transition-state theory on optB88-vdW//r2SCAN+rVV10 (no better than guessing on published processes) run on amorphous MoO3 (a proxy for native Mo oxide) versus amorphous SiO2 at OH coverages of 4.1 and 4.1 nm⁻² respectively, initial uptake of HfCl4 after the inhibitor butylphosphonic acid (100 Pa; a layer with a one-molecule gap in each cell wherever it stays), precursor partial pressure 10 Pa (remark: r2SCAN+rVV10 missed its lab check on sticking probabilities; first steps on ideal surfaces, not a film's selectivity; one patch of a glass that a learned potential made; the slab has a lower form; this approach missed its lab check on selectivity; uptake on SiO2 may be too high; uptake on oxidised Mo is rough) finished: log10 of the uptake rate on oxidised Mo over that on SiO2 at 150 °C = 0.0, log10 of the uptake rate on oxidised Mo over that on SiO2 at 250 °C = 0.0, log10 of the uptake rate on oxidised Mo over that on SiO2 at 350 °C = 0.0